Q: What does N12 give for the AlInSbAs (11-20) surface in P3m1 (8.6 Å thin film)?
A: The electron affinity χ is 3.61 eV.

Task: estimate the SevenNet-0 (machine-learned potential) result for Nb2Ni in I4/mcm.
Answer: volume per atom 15.9 A^3/atom

Task: estimate the DFT (PBEsol) result for the InY3S (1 0 0) surface in Cmcm (5.8 Å thin film).
Answer: average DOS within approximately ±0.2 eV of the Fermi level 0.983 states/eV per atom

Q: What does optB88-vdW give for Ga4Ag3PdSrBa in I2_12_12_1 (remark: doubtful: it includes the strain energy of another functional's geometry)?
A: The formation energy per atom is -0.40 eV/atom.

Q: What does DFT (PBEsol) give for Zn substituting for Al (Zn_Al) (14-fold site) in Al3PtRu2 in Cmmm (1 of 12 replaced)?
A: The substitutional energy is 1.62 eV.

Task: estimate the PET-OMat-S (machine-learned potential) result for Pt substituting for Pd (Pt_Pd) (site 2 of 3) in SnPd4Ba2Sb3 in C222 (1 of 12 replaced).
Answer: substitutional energy 0.07 eV

Q: What does r2SCAN meta-GGA give for the MoTaN (0 1 0) surface in Cm (4.4 Å thin film)?
A: The WF is 3.67 eV.

Q: What does r2SCAN meta-GGA give for AuKSe in Cmcm?
A: The theoretical smallest valence-to-conduction band gap at the same k-point is 2.481 eV.

Task: estimate the DFT (PBEsol) result for a slab cut parallel to the (110) plane of Ga2PdRu (thickness ≈ 9 Å).
Answer: average DOS within approximately ±0.2 eV of the Fermi level 0.496 states/eV per atom

Q: What does rev-vdW-DF2 give for a nanosheet of PtSn4S5Se5 in Cm (1-layer) (remark: doubtful)?
A: The m_e* is 0.47 m0.

Task: estimate the DFT (PBEsol) result for a slab cut parallel to the (110) plane of Cu2RhHf3 (t_film ≈ 9 Å, surface ∥ parent {110}_cubic, outermost Cu → Au).
Answer: WF 4.18 eV

Task: estimate the MS-PBEl result for a neutral vacancy on the Ru sublattice (V_Ru) in Zn2Ru2LaC in P4/mmm (24-atom supercell).
Answer: average DOS within approximately ±0.4 eV of the Fermi level 0.474 states/eV per atom

Task: estimate the HSE06 hybrid DFT result for the BiMg2N (11-20) surface in R-3m (8.2 Å thin film).
Answer: theoretical electronic band gap 0.00 eV

Q: What does PET-OMat-S (machine-learned potential) give for a neutral B vacancy in Mg2Pt6B in Fm-3m (36-atom cell, from the pure elements)?
A: The defect formation energy is 1.77 eV.

Task: estimate the DFT-LDA result for a neutral vacancy on the Sr sublattice (V_Sr) (site 1 of 5) in ordered Sr1.25Ca0.75Si in Pm (vs. pure elements, 24 atoms/cell) (remark: doubtful: it includes the strain energy of another functional's geometry).
Answer: defect formation energy 3.33 eV

Q: What does DFT (PBEsol) give for the NiSn2F6 (10-10) surface in P-3 (20.3 Å thin film)?
A: The ionization energy is 5.52 eV.

Task: estimate the mBEEF result for a slab cut parallel to the (001) plane of MgCaF4 (thickness t ≈ 8 Å (ordered-cell indices), Br substitution at the outermost F sites).
Answer: electron affinity χ 2.39 eV

Q: What does r2SCAN meta-GGA give for a neutral vacancy on the As sublattice (V_As) in a sheet of Sb3AsS6 (40-atom supercell) (remark: doubtful)?
A: The net spin magnetisation per cell is 0.500 μ_B and the maximum local spin moment is 0.035 μ_B.

Task: estimate the r²SCAN+D3(BJ)-ATM result for the (11-20) surface of ZnGa4As4S in R3m (6.0 Å film).
Answer: electron affinity χ 4.66 eV

Task: estimate the SevenNet-0 (machine-learned potential) result for a neutral Pt-on-Al antisite (next to 6 Al, 1 Ni, 3 Pt and 4 Rh) in Rh2PtNiAl4 in R-3m (32-atom cell, from the pure elements).
Answer: defect formation energy 0.96 eV

Q: What does r²SCAN+D3(BJ) give for Mg substituting for Si (Mg_Si) in SiO2 (silica) in P6_322 (8.33% Mg substitution)?
A: The net spin magnetisation per cell is 2 μ_B and the maximum local spin moment is 0.388 μ_B.

Q: What does HSE06 hybrid DFT give for N substituting for C (N_C) in ZnV4GeC2 in P-6m2 (1 of 8 replaced)?
A: The average DOS within approximately ±0.4 eV of the Fermi level is 0.434 states/eV per atom.

Task: estimate the DFT-LDA result for a slab cut parallel to the (100) plane of InAg5Sr (thickness ≈ 7 Å).
Answer: average DOS within approximately ±0.2 eV of the Fermi level 0.363 states/eV per atom

Task: estimate the r2SCAN meta-GGA result for a neutral Ge vacancy (site 2 of 6) in PbSi5Ge6 in P3m1 (36-atom cell).
Answer: average DOS within approximately ±0.4 eV of the Fermi level 0.168 states/eV per atom

Task: estimate the r²SCAN+rVV10 result for the Zn6Y2Ge3 (10-10) surface in P-62m (19.4 Å thin film) (remark: doubtful: it includes the strain energy of another functional's geometry).
Answer: γ_surf 1.36 J/m^2

Task: estimate the HISS result for Pb4SeS2 in C2/m.
Answer: average DOS within approximately ±0.4 eV of the Fermi level 0.279 states/eV per atom

Q: What does HSE06 hybrid DFT give for the ordered ScTe0.5Se0.5 (11-20) surface in R-3m (13.8 Å thin film) (remark: doubtful: it includes the strain energy of another functional's geometry)?
A: The γ_surf is 0.76 J/m^2.

Task: estimate the DFT (PBEsol) result for the (11-20) surface of CoPd in P-6m2 (4.0 Å film).
Answer: average DOS within approximately ±0.2 eV of the Fermi level 1.335 states/eV per atom and maximum local spin moment 2.131 μ_B

Task: estimate the DFT (PBEsol) result for P substituting for N in LaNiSiN in P4/nmm (1 in 8).
Answer: substitutional energy 1.73 eV

Task: estimate the MS-PBEl result for a nanosheet of TiF (titanium monofluoride) in R-3m (1-layer).
Answer: average DOS within approximately ±0.2 eV of the Fermi level 0.325 states/eV per atom

Q: What does OFR2 give for ordered NbMo2.5W0.5 in Immm?
A: The average DOS within approximately ±0.4 eV of the Fermi level is 0.505 states/eV per atom and the mixing energy relative to NbMo3 and NbW3 in the Immm structure is 4.676 meV/atom.

Q: What does DFT (PBEsol) give for the RhRuZr4 (1 0 1) surface in P4/mmm (6.2 Å thin film)?
A: The theoretical electronic band gap is 0.00 eV.